Calculated properties

1. Hf(NMe2)4 adsorbed on hydroxylated rutile SnO2(110), with 4.7 terminal OH and 4.7 bridging OH per nm², coverage 0.78 per nm², reacted: HfC8H25N4 (with H from the surface, on O): rev-vdW-DF2//r2SCAN+rVV10 (remark: not checked against measurements; depends on the slab's thickness; other products may be lower) adsorption energy with surface reaction, referenced to the gas-phase molecule (exothermic negative) -2.16 eV
2. diamond-cubic germanium, C_i center, most favourable atomic arrangement for each defect charge: r2SCAN (remark: the spin is unsure) relaxation volume of the defect with charge 0 13.7 Å^3, min. slope of formation energy vs. (001) biaxial tensile strain across orientational variants of the defect, charge 0 -155 meV/%, biaxial strain coefficient of the defect formation energy ((001) plane, tensile positive), highest value over all orientations, charge state 0 71 meV/%, lowest slope of formation energy vs. tensile strain among defect orientations, uniaxial stress along [110], charge 0 -81 meV/%, highest slope of formation energy vs. tensile strain among defect orientations, uniaxial stress along [110], charge 0 76 meV/%